Computed values

At the r2SCAN-D4/SMD//B3LYP-D4 level, breaking of the Si–O bond in the SiO2 model compound Si(OSiH3)3-OH by the HO2⁻ ion (its O–O bond remaining unbroken) under aqueous conditions (3 further explicit waters, etchant at 1 mol/L, associative path) (remark: this method missed its lab check) shows a log10 of the reaction rate per bond in 1/s from the Eyring equation at 25 °C with 1 M etchant of 0.6.
According to PBE0-D3(BJ)//ωB97X-D3(BJ), gaseous ZnCl2 (name: zinc dichloride) (remark: not checked against measurements; this method's vertical and adiabatic electronic energies are in an impossible order, so at least one is poor) has an adiabatic IP of 11.44 eV.
According to DD-PBE0 on HSE06 geometries, bismuth at the yttrium position (Bi_Y) in bixbyite yttrium(III) oxide (charge -1, spin 1/2, on the Y site with 6 O at a mean 2.28 Å, about C3 symmetry, nucleus: Y with 6 O at 2.24 to 2.34 Å, 3.74 Å from the atom with the most spin, mean of 3 alike) (remark: this charge is never the stable one; the isotropic part lacks core polarization) has an isotropic hyperfine constant a of yttrium-89 of -0.69 MHz and an anisotropic ⁸⁹Y hyperfine parameter b (A∥ = a + 2b) of -0.59 MHz.
At the HSE06 (relaxed in HSE06) level, interstitial O in amorphous In-Ga oxide (In:Ga = 2:1) (remark: a learned potential made the glass; not checked against measurements, and a related check on crystals missed) shows a site-to-site variation (standard deviation) of the -1/-2 defect level of 0.18 eV.
At the LAK on r2SCAN geometries level, a Zn atom (bonded to 4 O; 2.61 Å from the defect) at interstitial H (charge +1; as a hydroxyl; nearest metals Zn at 2.5 Å, Ga at 2.5 Å, Zn at 2.6 Å, Zn at 2.9 Å and Zn at 3.1 Å) in amorphous Ga-Zn-O with Ga:Zn = 1:2 (remark: such values missed their lab check; a learned potential made the glass) shows a C_Q (e²qQ/h) of ⁶⁷Zn of -31.4 MHz.
At the LAK on r2SCAN geometries level, an O atom (bonded to 1 Ga and 2 Zn; to 1 Ga and 3 Zn without the defect; 2.72 Å from the defect) at an O vacancy holding one H (charge -1; as H on metal; the missing O was bonded to 1 Ga and 3 Zn; nearest metals Zn at 1.7 Å, Ga at 1.8 Å, Zn at 2.1 Å, Zn at 2.1 Å and Ga at 3.4 Å) in amorphous indium gallium zinc oxide with an atomic ratio of In:Ga:Zn = 1:3:6 (remark: such values missed their lab check; a learned potential made the glass; it may ionize in a larger cell; metals trap two of the electrons, and in HSE06 such forms are almost never as stable as charge +1; the sign means little, as η is near 1) shows a ¹⁷O NMR quadrupolar coupling parameter C_Q of -2.42 MHz.
According to r2SCAN, a complex of beryllium at the silicon position and an interstitial fluorine atom (Be_Si–F_i) in 4H-silicon carbide (4H polytype, charge -1, C1 symmetry) has a F–C bond length at the defect of 1.447 angstrom, a Be–F bond length at the defect of 1.538 angstrom and a total spin magnetic moment of 0 Bohr magnetons.
At the r2SCAN ΔSCF on r2SCAN+rVV10 geometries level, a surface Ta atom (bonded to 5 N, and to 2 N of the adsorbate; 0.5 Å below the adsorbate-free surface's top heavy atom) beside intact adsorbed N2 on adsorbate-free cubic-phase TaN(100) with structural distortion (coverage 0.65 per nm²) (remark: its lab check passed, but had no case like this; the thin slab distorts; the surface is metastable, as it has a lower form; the slab is probably too thin, so it may be 0.4 eV off) shows a XPS chemical shift of Ta 4f7/2 from the substrate component of -0.03 eV, a ΔBE_initial(Ta 4f7/2) vs. substrate peak of -0.14 eV and a ΔBE_final(Ta 4f7/2) vs. substrate peak of 0.11 eV.